Computed values

Calculations on an O vacancy with added NH near the interface of amorphous HfO2 on amorphous In2O3 (2.4 Å into the amorphous In2O3 from interface 1) with r2SCAN (remark: one site in one model; the passivant doesn't stay bonded at the defect; this method missed its lab check) yield an oxygen-hydrogen bond length, charge state +4 of 0.972 Å, a ν̃_harm(O-H), charge state +4 of 3631 cm⁻¹, an O-H stretching-mode wavenumber including anharmonicity, charge state +4 of 3441 cm⁻¹, a harmonic O-D stretch wavenumber at charge state +4 of 2643 cm⁻¹ and an anharmonic O-D stretching frequency, charge state +4 of 2542 cm⁻¹.